| Formula | Symmetry | Case | Theory | Calculated band gap Eg [eV] | lab value |
|---|---|---|---|---|---|
| BaSr₂Cl₆ | #174 | -4.5% biaxial strain in the (0001) plane, other dimensions held | SCAN | 5.3 | - |
| Lu6GaAlC2 | P4/mmm | - | PBE+SOC | 0.0 | - |
| zircon (ZrSiO₄) | - | - | revPBE | 4.8 | band gap = 6.5 eV (body-centred tetragonal, approximate) |
| TiCoZn2 | P4/mmm | - | DFT-PBEsol | 0.0 | - |
| Pb₂HfTiO₆ | #123 | - | PW91 | 1.7 | - |
| Ag₂AlGaSe₄ | #121 | - | PBE0@PBE | 1.8 | - |
| CaPbTi2S6 | P4/mmm | - | DFT-PBEsol | 0.0 | - |
| WMo₃SSe₇ | - | two-dimensional crystal, +1% biaxial strain in its plane | LAK | 1.4 | - |